Computed values

HISS run on cubic Y2O3 (Ia-3), Fe on Y's site, on the Y site with 6 O neighbours at a mean 2.28 Å, net spin 3 μB at charge +2 and 4 μB at charge +1 (remark: the host also self-traps holes; such values missed their lab check) finished: vertical photoionization energy (hole release from charge +2) = 2.10 eV
PBE0-D3(BJ) on r2SCAN+rVV10 geometries run on amorphous-phase Nb2O5, reaction Nb-O + HF → Nb-F + H-O of one molecule with one Nb-O bond, one scissile bond of 1.79 Å selected for a low-lying transition state, with 6 O around the target Nb and 2 Nb around the leaving O, whose other bond is at 144° to it (remark: the same calculation in r2SCAN+rVV10 missed its lab check on reaction energies; a learned potential made the glass; other bonds change too; the search is unsure in glasses with a metal; the molecule falls apart with no barrier; the attacked bond doesn't fully break) finished: reaction energy (from the free gas and the empty glass, negative if favourable) = -0.73 eV
r2SCAN+rVV10 run on hydroxylated hexagonal La2O3(0001) surface at a coverage of 10.0 OH nm⁻², C atom (in C12H29N3Ta; bonded to N and 3 C) of the adsorbed product of the step O-H* + Ta(NtBu)(NEt2)3 → O-Ta(NtBu)(NEt2)2* + HNEt2, coverage 0.83 × 10¹⁴ cm⁻² (remark: one of several forms of this termination; the surface is metastable, as it has a lower form; the product may have lower forms) finished: bond length C-N = 1.43 Å, bond length C-C = 1.54 Å, height above the adsorbate-free surface's top heavy atom = 3.2 Å
rev-vdW-DF2 run on bilayer of SnSSe (Se-Sn-S from the bottom) on PtSe2 in AbC BaC stacking, atomic planes listed from the bottom, A/B/C for anions, layers strained to share one in-plane unit cell (remark: not checked against measurements; sensitive to the choice of valence shells) finished: energy relative to AbC AcB stacking = -2.81 meV per unit cell, interlayer spacing between the facing atomic planes = 3.006 Å
HISS run on rhombohedral LaAlO3 (R-3c), Mg on Al's site, net spin 1 μB at charge 0 and 0 μB at charge -1 finished: mass-weighted displacement ΔQ between the charge states (0/-1) = 2.82 amu^½ Å, largest displacement of an atom between the charge states (0/-1) = 0.20 Å
optB86b-vdW on r2SCAN geometries run on tungsten carbide (WC) (P-6m2), La_W, element-rich limits at μ_i = μ_i(pure element) or where a vacancy formation energy reaches zero, other compounds neglected (remark: not checked against measurements; may not be converged with the cell's size) finished: solution energy (W-rich, La from bulk La) = 6.72 eV, solution energy (C-rich, La from bulk La) = 6.22 eV
DFT-r2SCAN run on tantalum phosphide (TaP) (I4_1md), freestanding 1.14-nm-thick (001)-oriented thin film, 8 atomic layers thick, inequivalent surfaces, Ta-terminated top with an ordered F overlayer at a coverage of 9 atoms/nm², 300 K, current along the high-conductivity in-plane <100> axis, atomic-sphere projection finished: share of the ballistic conductance (on the adsorbed F) = 2.2 %, share of the ballistic conductance (layer 1 from the top, Ta) = 44.5 %, share of the ballistic conductance (layer 2 from the top, P) = 1.3 %, share of the ballistic conductance (layer 3 from the top, Ta) = 15.9 %, share of the ballistic conductance (layer 4 from the top, P) = 1.8 %, share of the ballistic conductance (layer 5 from the top, Ta) = 12.4 %
rev-vdW-DF2 run on reaction Al(acac)Cl* → AlCl* + acac* on Al-terminated Ni2Al3(10-11), acac: acetylacetonate (remark: this method missed its lab check; no saddle was found on the path) finished: energy of the proposed path's top above the adsorbed reactant = 1.12 eV
rev-vdW-DF2 run on AlH(CH3)2 adsorbed on Al-terminated γ-TiAl(110) precovered with 8.8 Cl per nm², 1.37 nm² cell (remark: this method missed its lab check on clean surfaces; the surface itself rearranges; the layer rearranges into a lower form than its reference; it may split as it lands; the layer has a lower arrangement that the search missed; the search may have missed a lower arrangement of the layer; may include a further rebuilding of the surface; the layer is metastable) finished: adsorption energy (negative if bound) = -1.48 eV
rev-vdW-DF2 run on gaseous HfC20H40O5 in the saturated vapor over solid Hf2(thd)2(OiPr)6, molecular crystal in P-1, 1 formula unit in the primitive cell, disorder replaced by one ordered configuration (remark: this method missed its lab check on differences between like compounds; melting and decomposition are ignored; this method overstates metal-organics' vapor pressures, on average over tenfold; a very soft mode may overstate the entropy and pressure; this functional's sublimation energies depend on the pseudopotentials) finished: mole fraction (at the temperature where the vapor pressure is 1 Torr) = 0.61
r2SCAN on HSE06 geometries run on monoclinic zirconia, nearest-neighbor Cl_O–Ta_Zr pair, charge 0, spin 1, on the O site with 3 Zr at a mean 2.09 Å, about C1 symmetry, nucleus: Zr with 7 O at 2.05 to 2.28 Å, 3.19 Å from the atom with the most spin (remark: not checked against measurements; the sign means little, as η is near 1) finished: quadrupole coupling eQVzz/h of ⁹¹Zr = -10.2 MHz
r2SCAN+rVV10//rev-vdW-DF2 run on reaction Ru(dmbd)(CO)3* → Ru(CH3C(CH2)C(CH2)CH2)(CO)3* + H* on Al-terminated RuAl(100) precovered with 22.3 Ru per nm², 1.61 nm² cell, dmbd: 2,3-dimethylbutadiene (remark: the same calculation in rev-vdW-DF2 missed its lab check on clean surfaces' barriers; may include the slab's own magnetism; an adsorbed state may be short-lived; it may split as it lands; the search may have missed a lower arrangement of the layer) finished: activation barrier from the adsorbed reactant = 0.31 eV
DFT-r2SCAN run on amorphous Al2O3 capacitor with TaN(001) electrodes, Al atom (bonded to 4 O at 1.73 to 1.81 Å; 3.4 Å into the amorphous Al2O3 from the electrode's outer plane) in a stack (remark: one small model of the interface; the stack has a lower, rebuilt form) finished: Bader charge of Al (ground state) = 2.58 e, gain of electrons on the atom with a core hole (in the bands within about 1 eV of the Fermi level) = 0.08
r2SCAN+rVV10//rev-vdW-DF2 run on reaction Ir(EtCp)(cod)* → Ir(EtCp)* + cod* on Ir(100), cod: 1,5-cyclooctadiene (remark: this method puts whole depositions too far uphill) finished: reaction energy (each species adsorbed separately) = -3.83 eV
PBEsol on HSE06 geometries run on zirconium silicate (ZrSiO4) (I4_1/amd), nearest-neighbor F_O–P_Si pair, +1 charge state, S = 1/2, symmetry close to Cs (remark: this charge is never the stable one) finished: net spin on all the F atoms = 0.00 electrons, net spin on all the O atoms = 0.47 electrons, net spin on all the P atoms = 0.46 electrons, net spin on all the Si atoms = 0.02 electrons, net spin on all the Zr atoms = 0.05 electrons
PBE0-D3(BJ)/SMD//B3LYP-D4 run on the aqueous cleavage of the Y-O bond of YCl2(H2O)-OY(OH)2(H2O) (a cluster model of Y2O3) by F⁻, 3 further explicit waters, etchant at 1 mol/L, a path on which the metal first binds the new group (remark: this method missed its lab check; includes the metal's uptake of water; the metal may hold too few waters; forms with a further bridge, which can be much lower, were left out) finished: Gibbs energy of the second transition state relative to the separated reactants (Y-O breaks and H transfer, 25 °C) = -44.5 kJ/mol, Gibbs energy of the product complex relative to the separated reactants (25 °C) = -62.6 kJ/mol
r2SCAN ΔSCF on r2SCAN+rVV10 geometries run on hydroxylated α-Al2O3(0001), with 15.3 bridging OH per nm², C atom (in C9H24N3Zr; bonded to 2 H, N and C; one of 3 alike) of the adsorbed product of the step O-H* + Zr(NEtMe)4 → O-Zr(NEtMe)3* + HNEtMe, coverage 0.73 per nm² (remark: not checked against measurements; the product may have lower forms) finished: core-level C 1s binding-energy shift (relative to C bonded to 2 H, N and C in gaseous Zr(NEtMe)4) = -1.43 eV, initial-state part of the C 1s shift (relative to C bonded to 2 H, N and C in gaseous Zr(NEtMe)4) = -0.70 eV, final-state (screening) part of the C 1s shift (relative to C bonded to 2 H, N and C in gaseous Zr(NEtMe)4) = -0.73 eV
LAK on r2SCAN geometries run on amorphous Ga-Zn oxide (Ga:Zn = 5:1), O atom (neighbours Ga at 1.84 Å (which has 4 O), Ga at 1.85 Å (4 O), Ga at 1.92 Å (5 O); 2.44 Å from the defect) at interstitial H (charge 0; as unbonded H; nearest metals Zn at 2.4 Å, Ga at 2.6 Å, Ga at 2.7 Å, Ga at 2.7 Å and Ga at 2.8 Å) (remark: a learned potential made the glass; this form is never the stable one in HSE06) finished: isotropic ¹⁷O hyperfine coupling = -32.4 MHz, principal ¹⁷O hyperfine value (smallest in size) = -25.9 MHz, principal ¹⁷O hyperfine value (middle in size) = -26.3 MHz, principal ¹⁷O hyperfine value (largest in size) = -45.0 MHz
r2SCAN with half a core hole run on a-InGaO (In:Ga = 3:1), random O atom, no defects (remark: such values missed their lab check; a learned potential made the glass) finished: centroid of the O K-edge absorption (over 528 to 548 eV, with 1 eV broadening, calibrated to ZnO's measured peak, highest of 64 sites) = 539.24 eV, scatter (1σ) of the centroid of the O K-edge absorption (over 64 sites) = 0.30 eV, centroid of the O K-edge absorption (over 528 to 548 eV, with 1 eV broadening, calibrated to ZnO's measured peak, mean over the 12 sites where it's bonded to 2 In and 1 Ga) = 538.64 eV, centroid of the O K-edge absorption (over 528 to 548 eV, with 1 eV broadening, calibrated to ZnO's measured peak, mean over the 6 sites where it's bonded to 2 In and 2 Ga) = 538.79 eV, centroid of the O K-edge absorption (over 528 to 548 eV, with 1 eV broadening, calibrated to ZnO's measured peak, mean over the 11 sites where it's bonded to 3 In) = 538.34 eV, centroid of the O K-edge absorption (over 528 to 548 eV, with 1 eV broadening, calibrated to ZnO's measured peak, mean over the 16 sites where it's bonded to 3 In and 1 Ga) = 538.64 eV
DD-PBE0 on HSE06 geometries run on diamond (carbon), Ag_C, charge +1, spin 1, about C3v symmetry, nucleus: Ag with 12 C at 1.89 to 2.59 Å, part of the defect, 1.89 Å from the atom with the most spin finished: net spin on the atom (in its Voronoi cell) = 0.308 electrons
r2SCAN+rVV10 run on Ti-alloyed polar Pca2₁ ZrO2 with Ti on 12.5% of cation sites, (111) film, +2% biaxial strain, Zr28Ti4O64 SQS cell, homogeneous polarization switching with polar and spacer layers interchanged (remark: the polar phase is strongly distorted) finished: mean travel of the anions relative to the cations = 0.388 Å, effective charge of an anion over its travel = -1.92 e
optB88-vdW//rev-vdW-DF2 run on reaction Ru(Me-amd)2(CO)2* → Ru(Me-amd)(CO)2* + Me-amd* on Ru(10-15) precovered with 10.6 B per nm², 1.69 nm² cell, Me-amd: N,N'-dimethylacetamidinate (remark: the same calculation in rev-vdW-DF2 missed its lab check on clean surfaces' barriers; the surface itself rearranges; the search may have missed a lower arrangement of the layer; only an estimate, as no saddle converged; it binds differently on the clean surface) finished: energy of the transition state less that on the clean surface, both relative to the gas = 2.33 eV
PBEsol on HSE06 geometries run on hafnon (hafnium silicate), nearest-neighbor La_Hf–V_O pair, charge 0, spin 1/2, about Cs symmetry, nucleus: O with 1 Si at 1.62 Å and 2 Hf at 2.13 to 2.29 Å, 1.62 Å from the atom with the most spin, mean of 2 alike (remark: this charge is never the stable one) finished: isotropic ¹⁷O hyperfine coupling a = -29.1 MHz, axial ¹⁷O hyperfine coupling b (A∥ = a + 2b) = -9.81 MHz, quadrupole coupling eQVzz/h of ¹⁷O = -2.79 MHz, net spin on the atom (in its Voronoi cell) = 0.061 electrons
BEEF-vdW on rescaled rev-vdW-DF2 geometries run on P(ads) on the Si-terminated (10-12) face of TaSi2, P at its most stable site, 1.0 atoms/nm² (remark: the same calculation in rev-vdW-DF2 missed its lab check on pure metals) finished: adsorption energy (P taken from gaseous PH3 minus 3/2 H2, negative if exothermic) = -1.37 eV